[r2SCAN+rVV10] Co(0001) with an adatom, added Co atom (originally bonded to 3 Co) carrying 3 CO, 1.31 nm² cell (remark: a state may be metastable): number of bonds still linking the Co atom to the surface = 3
[r2SCAN+rVV10] an O vacancy near the interface of SiO2 on the polar faces of 4H-SiC, 3.1 Å into the amorphous SiO2 from interface 1, the Si face, (0001), of 4H-SiC against SiO2, total charge 0, reaction: Si-Si + a free H atom → Si• + H-Si, or a bridge of H (remark: one path at one site in one model; not checked against measurements): E_TS − E_FS = 1.93 eV
[r2SCAN ΔSCF on r2SCAN+rVV10 geometries] uncovered (111) face of copper, C atom (bonded to 3 H and O; one of 2 alike) of intact adsorbed SiMe2(OMe)2, coverage = 1.14/nm2 (remark: its lab check passed, but had no case like this; the hole is probably overscreened in this small cell): binding energy of the C 1s photoemission line (zero at the Fermi level, calibrated using one measured line) = 286.74 eV
[rev-vdW-DF2] saddle-point geometry for O migrating into the stepped Ru(10-15) surface, adsorbed oxygen at 14.8 atoms per nm² (15 per cell), only the most loosely bound atom going subsurface, between its most favorable sites on the surface and at most 2.15 Å below it (remark: the highest saddle may be that of a move along the surface): O height above the topmost atoms of the clean surface = 0.70 Å, nearest-neighbor O–Ru distance = 1.84 Å, O–O separation to the closest oxygen atom = 2.24 Å, distance between O and its nearest O neighbour in the adsorbed layer = 2.24 Å, atoms-in-molecules (AIM) charge of oxygen = -0.71 e
[HISS] O_i point defect near the interface of a-Al2O3 on a-SiO2, site in a-Al2O3 at 0.9 Å from interface no. 2, coordinated by 4 Al in the +2 state and by 4 Al in the -2 state (remark: one site in one model; the defect moves or rebonds away from this site; not converged with the cell's size; an unsure charge correction; the same calculation in HSE06 missed its lab check): Hubbard U of the defect level, U_eff, with q = +1 as the middle charge state = -0.57 eV
[DD-PBE0 on HSE06 geometries] rutile SnO2, chromium-on-tin substitution (CrSn), charge -1, spin 3/2, about D2h symmetry: total chromium spin population = 2.87 electrons, total oxygen spin population = 0.10 electrons, total tin spin population = 0.02 electrons
[HISS] Si DB with Si_2O backbonding near the HfO2/Si(001) interface, 0.6 Å into the Si from interface 2, the lower (001) face of Si against HfO2, total charge 0, reaction: among the atoms of Si-F + H2O, a step that breaks Si-F, Hf-O, O-Hf, Hf-O and O-H and forms Si-O, O-Hf, O-H, Hf-F and Hf-O (remark: one path at one site in one model; a more direct path may be much lower; an end point may not be fully relaxed; more than one step, with one saddle converged; not checked against measurements): E_TS − [E(neutral passivated site) + E(H2O, gas)] = 1.02 eV
[r²SCAN] amorphous oxide of In and Ga in the atomic ratio 3:1, O atom (bonded to 3 In; 1.93 Å from the defect) at interstitial H (charge -1; as a hydroxyl; nearest metals In at 2.4 Å, Ga at 2.6 Å, In at 2.6 Å, In at 2.7 Å and In at 2.8 Å) (remark: not checked against measurements; a learned potential made the glass; it may ionize in a larger cell; metals trap two of the electrons, and in HSE06 such forms are almost never as stable as charge +1; without the cell's charged background, about 0.2 eV higher per unit of positive charge; with the core hole its sign may differ): initial-state O 1s core-level binding energy shift relative to the O average in the defect-free film = -0.33 eV, O 1s BE shift (initial state only, same atom, defective minus pristine) = -0.03 eV
[r2SCAN on r2SCAN+rVV10 geometries] glassy GeSe, one He atom, bottleneck geometry for a single cell: centre to nearest atom of the empty glass 2.15 Å, shortest guest–glass separation He···Se 2.60 Å (remark: not checked against measurements; a learned potential made the glass): permeation activation energy E_P (maximum along the most favorable pathway through the glass, measured from the free gas) = 0.61 eV, diffusion barrier (highest point on the lowest-barrier path through the glass, relative to the lowest-energy site) = 0.59 eV
[r²SCAN] amorphous In-Ga-Zn oxide (In:Ga:Zn = 1:2:1), O atom (bonded to 1 In and 3 Ga at 2.03 to 2.15 Å), defect-free, quenched sample 7 (remark: such values missed their lab check; a learned potential made the glass): ¹⁷O QCC (C_Q) = 2.38 MHz, electric-field-gradient (EFG) asymmetry η = 0.42
[RPBE on r2SCAN geometries] Pd2Si (palladium silicide) [P-62m], iron diffusion by exchange with a vacancy, on the Pd sublattice, in a pair with one Pd vacancy (remark: not checked against measurements): vacancy–solute binding energy, positive for attraction = 0.03 eV
[optB88-vdW//rev-vdW-DF2] reaction [RhCl(PF3)2]2(g) → 2 Rh(s) + 4 PF3(g) + Cl2(g) (remark: this method missed its lab check, putting depositions too far uphill): free energy of reaction, ΔG_r, at 300 °C and a partial pressure of 1 bar for each gas = -0.03 eV
[ωB97M-V/SMD//B3LYP-D4] first transition state in the aqueous cleavage of the Si-O bond of Si(CH3)F2-OSiH3 (a cluster model of a low-k organosilicate) by water (helped by H3PO4), 3 further explicit waters, etchant at 1 mol/L, associative path; at this point: Si-O forms: Wiberg bond index of the Si–O bond to the leaving group = 0.72, intrinsic atomic orbital (IAO) charge on the Si center = 1.90 e, IAO atomic charge on the departing O atom = -1.00 e, WBI(Si–O, forming) = 0.20
[r2SCAN-D4//ωB97X-D3(BJ)] product complex for the gas-phase protonolysis reaction ScCl3 + HBr → ScBrCl2 + HCl, singlet spin state (remark: not checked against measurements): ΔH(298 K) relative to separated reactants = -60.7 kJ mol⁻¹
[r2SCAN+rVV10] HfOF2 in the amorphous phase, reaction Hf* + 4 F* + 4 Zn(C2H5)2(g) → Hf vacancy + Hf(C2H5)4(g) + 4 ZnF(C2H5)(g) at a top Hf atom (originally bonded to 6 F), lateral cell area of 1.39 nm² (remark: this method missed its lab check on which materials etch; one site of one small amorphous model): overall reaction energy per atom removed = 7.83 eV
[r²SCAN] wurtzite AlN [P63mc], Si on Al's site next to a vacancy of N, net spin 1 μB at charge +1 and 0 μB at charge 0 (remark: this method missed its lab check): (0/+) defect level above the top of the valence band = 3.22 eV, (0/+) defect level below the bottom of the conduction band = 1.69 eV
[optB88-vdW//rev-vdW-DF2] dissociation of adsorbed HCl into adsorbed Cl and H on Si-terminated IrSi(011) (lattice axes ordered b < a < c) precovered with 12.7 F per nm², simulation cell of 1.57 nm² in the surface plane (remark: the same calculation in rev-vdW-DF2 missed its lab check on clean surfaces' barriers; the layer has a lower arrangement that the search missed; the surface itself rearranges; counts from the reactant's rearranged layer; the search may have missed a lower arrangement of the layer; may include a further rebuilding of the surface; the layer is metastable; any barrier to entering the layer is left out; only an estimate, as no saddle converged): transition-state energy relative to the gas-phase reactant = -0.01 eV
[HSE06 on r2SCAN+rVV10 geometries] wurtzite GaN with 6.25% Mg and 2.08% W on the cation sublattice, zero stress, one Ga44Mg3WN48 SQS supercell, coherent switching path through the planar layered-hexagonal structure: calculated VBM–CBM gap (at the transition state) = 2.4 eV
[PBEsol on r2SCAN+rVV10 geometries] a free-standing (011) film of 8 cation layers cut from monoclinic (P21/c) Hf0.5Zr0.5O2, Hf and Zr in alternate planes, with 1 HF taken up on each face per 38 Å² cell (remark: not checked against measurements): specific surface energy (mean of both faces, relative to the crystal and free HF at 0 K) = 0.4 J m⁻², excess energy over the bulk monoclinic (P21/c) polymorph and free HF molecules at 0 K = 122.3 meV per cation, reaction energy per HF taken up by the bare film (negative if exothermic) = -2.679 eV
[ωB97M-V/SMD//B3LYP-D4 with no outer waters and a literature proton hydration energy] reaction [Ce(C3H3O4)(OH)(H2O)6]²⁺ ⇌ [Ce(C3H2O4)(OH)(H2O)4]⁺ + 2 H2O + H⁺ in aqueous solution, ligand, in any protonation state: malonate (remark: this method missed its lab check; the method's mean absolute error on like measurements is 4.1 log units): pKa value at 25 °C = -3.4, standard Gibbs energy of reaction (Δ_rG°) at 25 °C = -19.5 kJ mol⁻¹
[rev-vdW-DF2] (0001) surface of β-Si3N4 bearing 6.0 NH2 and 6.0 NH per square nanometer, band of the antisymmetric Si-N stretch of N bonded to Hf and two Si (one mode per cell) at the reacting site before the step N-H* + N-HfCl3* → (N)2HfCl2* + HCl (earlier: HfCl4 binds at N-H and loses Cl as HCl), lateral cell size 1.5 nm²: d_avg of the bonds involved in the stretching mode = 1.714 Å
[r2SCAN + T-matrix] β-SiC, iron-on-carbon substitution (FeC), net charge +3 e, 3 unpaired e⁻, Fe relaxed off-site as in an interstitial-vacancy complex (remark: not checked against measurements; the defect's scattering is probably a little low; a charged defect's resonance can depend on the cell's size; leaves out scattering by the defect's spin or reorientation): lowest frequency of resonant phonon scattering, identified from phase shifts, sharp or broad = 4.3 THz
[ωB97M-V/SMD//B3LYP-D4] aqueous reaction of HF2⁻ and NH4⁺ with Si(OH)F2-NHSiH3 (a model cluster for Si3N4) that breaks the Si–N bond, 3 more waters included explicitly, 1 mol dm⁻³ etchant with its components already associated, proceeds associatively (remark: this method missed its lab check): Gibbs free energy of the reactant complex relative to the separated reactants at 25 °C = 13.8 kJ mol⁻¹, G(TS1) − G(separated reactants) for Si–F formation at 25 °C = 26.8 kJ mol⁻¹, Gibbs free energy of the first intermediate (adduct) relative to the separated reactants at 25 °C = 3.1 kJ mol⁻¹, G(TS2, 2 H transfers) − G(separated reactants) at 25 °C = 20.8 kJ mol⁻¹, relative Gibbs energy of the adduct INT2 (25 °C, separated reactants as zero) = -7.6 kJ mol⁻¹, free-energy change at 25 °C on going from the isolated reactants to the third transition state (formation of the Si-O bond) = 15.0 kJ mol⁻¹
[G0W0@r2SCAN + r2SCAN relaxation energies] B-Nb2O5, vanadium-on-niobium substitution (remark: less sure for a partly filled d or f shell; the host's gap is unsure; not converged with the cell's size; not checked against measurements): (-/0) defect level above the top of the valence band = 2.79 eV
[DD-RSH-CAM] Si2CN4 [Aea2], antimony-on-carbon substitution (SbC) (remark: this method missed its lab check on levels): emission linewidth at room temperature for electron capture by the 0 charge state = 0.65 eV
[RPBE] Si solute at the Ir(111)∥bcc-Ta(110) CSL interface, Γ = 1/0.77 atoms/nm², 6:5 interface supercell, twisted by 19.5°, Ta lattice strained 0.8% and -1.3% (remark: not checked against measurements; an idealized interface, with no sites tried inside the Ta): solute binding energy at the most stable site relative to a substitutional site in bulk Ir, negative if bound = -0.27 eV
[harmonic transition-state theory on rev-vdW-DF2] CH2N* → HCN* + H* on Al-terminated θ-CuAl2(001) with 8.2 N/nm² preadsorbed, simulation cell of 1.46 nm² in the surface plane (remark: this method missed its lab check on clean surfaces' barriers; the surface itself rearranges; the layer rearranges into a higher form than its reference, and a lower one may exist; the layer rearranges into a lower form than its reference; the layer has a lower arrangement that the search missed; the search may have missed a lower arrangement of the layer; may include a further rebuilding of the surface): log₁₀(k_−1/s⁻¹), reverse step, per site with θ = 1 for each reacting adsorbate, T = 300 °C = 9.6
[HSE06 ΔSCF on r2SCAN geometries] amorphous oxide of In and Zn in the atomic ratio 1:1, O atom (neighbours In at 2.06 Å (which has 5 O), In at 2.08 Å (5 O), In at 2.36 Å (6 O), In at 2.51 Å (6 O)), no defects, quench #5 (remark: not checked against measurements; a learned potential made the glass): core-electron binding energy shift ΔCEBE of O 1s from the O mean in the defect-free film = -0.15 eV
[RPBE on r2SCAN geometries] Ti [P63/mmc], fluorine interstitial at the I_2 intrinsic stacking fault on the (0001) plane (remark: not checked against measurements; the reference site may not be converged): defect–fault interaction energy at the energetically preferred fault site, negative if attractive = -0.203 eV
[r2SCAN+rVV10] SiH2(NEt2)2 adsorbed on a free monolayer of WSe2, non-dissociative adsorption, θ = 0.66 nm⁻² (remark: not checked against measurements): E_ad (negative values indicate attraction to the surface) = -0.67 eV
[transition-state theory on ωB97M-V//r2SCAN+rVV10] InP (111)A (clean, 2x2 reconstruction), reaction SiH4(g) → SiH3* + H* (dissociative adsorption; SiH3 goes to the P atom and H to the In atom) at two bonded surface atoms (bare In and bare P), 1.80 nm² slab cell (remark: r2SCAN+rVV10 missed its lab check on barriers): lg(r/s⁻¹) per free surface site, gas → TS, 1 Torr, 400 °C = -4.3, lg(r/s⁻¹) per free surface site, gas → TS, 1 Torr, 550 °C = -2.9, lg(r/s⁻¹) per free surface site, gas → TS, 1 Torr, 700 °C = -1.9, log10 of the rate constant in s⁻¹ from the adsorbed state at 400 °C = 2.7, log10 of the rate constant in s⁻¹ from the adsorbed state at 550 °C = 4.2
[optB88-vdW//rev-vdW-DF2] Al(CH3)3 adsorbed on the Al-terminated (110) face of Al3Ta after preadsorption of 3.6 N(CH3)2 species per nm², simulation cell of 1.4 nm² in the surface plane (remark: the same calculation in rev-vdW-DF2 missed its lab check on clean surfaces; it may split as it lands; an adsorbed state may be short-lived; it binds differently on the clean surface): change in adsorption energy relative to the clean surface (positive = weaker binding) = 0.44 eV